Relaxed structures from a DFT study of atomic Cl adsorbed on Al/Cu-terminated θ-CuAl2(101)

They can include metastable forms and reference structures, such as a clean host or a free molecule. Learned potentials proposed many of the starting structures, and made any amorphous part.

A slab (Al48ClCu24), relaxed in rev-vdW-DF2 with the first 30 atoms held:
73
Lattice="12.0884 0 0 -3.0221 11.6434 0 0 0 22.5" pbc="T T F"
Al 3.979 2.763 6
Al 10.023 2.763 6
Al 0.957 6.644 6
Al 7.001 6.644 6
Al -2.065 10.525 6
Al 3.979 10.525 6
Cu 0 1.254 6.348
Cu 6.044 1.254 6.348
Cu 3.022 5.135 6.348
Cu 9.066 5.135 6.348
Cu 0 9.016 6.348
Cu 6.044 9.016 6.348
Al 0.957 3.626 6.696
Al 7.001 3.626 6.696
Al 3.979 7.507 6.696
Al 10.023 7.507 6.696
Al 0.957 11.388 6.696
Al 7.001 11.388 6.696
Al 2.065 1.235 7.896
Al 8.11 1.235 7.896
Al -0.957 5.116 7.896
Al 5.088 5.116 7.896
Al 2.065 8.997 7.896
Al 8.11 8.997 7.896
Cu 3.022 3.607 8.244
Cu 9.066 3.607 8.244
Cu 0 7.488 8.244
Cu 6.044 7.488 8.244
Cu 3.022 11.369 8.244
Cu 9.066 11.369 8.244
Al 5.08 2.099 8.589
Al 11.112 2.081 8.591
Al 2.059 5.969 8.591
Al 8.09 5.956 8.593
Al -0.967 9.836 8.61
Al 5.042 9.836 8.589
Al 0.964 3.571 9.748
Al 7.003 11.322 9.746
Al 0.947 11.377 9.697
Al 7.02 3.565 9.762
Al 3.993 7.448 9.78
Al 10.031 7.439 9.759
Cu 9.049 2.037 10.142
Cu 3.005 2.056 10.133
Cu -0.014 5.925 10.144
Cu 6.031 5.914 10.147
Cu 9.053 9.805 10.146
Cu 2.977 9.817 10.204
Al 0.948 0.516 10.491
Al 6.987 0.492 10.522
Al 4.012 4.357 10.487
Al 10.02 4.377 10.507
Al 7.034 8.23 10.504
Al 0.973 8.256 10.514
Al 2.035 5.833 11.618
Al 5.096 9.769 11.559
Al 5.01 1.965 11.7
Al 11.078 2.002 11.659
Al 8.06 5.868 11.661
Al -1.003 9.78 11.667
Cu 9.098 0.424 12.027
Cu 2.976 0.468 12.009
Cu 0.008 4.312 12.027
Cu 6.078 4.268 12.033
Cu 9.095 8.189 12.034
Cu 3.098 8.123 12.059
Al 7.704 2.488 12.349
Al 1.659 2.551 12.346
Al -1.364 6.396 12.346
Al 7.729 10.291 12.344
Al 1.652 10.453 12.269
Al 4.702 6.309 12.371
Cl 2.412 9.442 14.088

A slab (Al48ClCu24), relaxed in rev-vdW-DF2 with the first 30 atoms held:
73
Lattice="12.0884 0 0 -3.0221 11.6434 0 0 0 22.5" pbc="T T F"
Al 3.979 2.763 6
Al 10.023 2.763 6
Al 0.957 6.644 6
Al 7.001 6.644 6
Al -2.065 10.525 6
Al 3.979 10.525 6
Cu 0 1.254 6.348
Cu 6.044 1.254 6.348
Cu 3.022 5.135 6.348
Cu 9.066 5.135 6.348
Cu 0 9.016 6.348
Cu 6.044 9.016 6.348
Al 0.957 3.626 6.696
Al 7.001 3.626 6.696
Al 3.979 7.507 6.696
Al 10.023 7.507 6.696
Al 0.957 11.388 6.696
Al 7.001 11.388 6.696
Al 2.065 1.235 7.896
Al 8.11 1.235 7.896
Al -0.957 5.116 7.896
Al 5.088 5.116 7.896
Al 2.065 8.997 7.896
Al 8.11 8.997 7.896
Cu 3.022 3.607 8.244
Cu 9.066 3.607 8.244
Cu 0 7.488 8.244
Cu 6.044 7.488 8.244
Cu 3.022 11.369 8.244
Cu 9.066 11.369 8.244
Al 5.077 2.074 8.61
Al 11.086 2.073 8.589
Al 2.046 5.962 8.592
Al 8.103 5.98 8.589
Al -0.976 9.837 8.593
Al 5.081 9.85 8.591
Al 0.959 3.559 9.746
Al 6.991 3.615 9.696
Al 3.987 7.452 9.748
Al 10.043 7.446 9.762
Al 0.965 11.32 9.76
Al 7.016 11.328 9.779
Cu 3.01 2.042 10.145
Cu -0.017 5.918 10.142
Cu 6.028 5.937 10.133
Cu 3.008 9.805 10.144
Cu 9.054 9.795 10.148
Cu 9.022 2.054 10.204
Al 0.992 0.466 10.504
Al 7.018 0.494 10.514
Al 3.971 4.397 10.491
Al 10.009 4.373 10.523
Al 7.034 8.239 10.487
Al 0.954 8.258 10.508
Al 11.143 2.006 11.556
Al 5.057 9.715 11.62
Al 5.043 2.019 11.667
Al 8.033 5.846 11.7
Al 2.012 5.883 11.659
Al -1.005 9.75 11.662
Cu 3.054 0.427 12.035
Cu 0.033 4.304 12.027
Cu 5.999 4.35 12.009
Cu 9.101 8.149 12.033
Cu 3.031 8.192 12.027
Cu 9.143 0.361 12.059
Al 1.687 2.529 12.343
Al 7.699 2.693 12.266
Al -1.362 6.368 12.349
Al 4.681 6.431 12.346
Al 1.66 10.277 12.347
Al 7.724 10.191 12.371
Cl 8.457 1.686 14.088
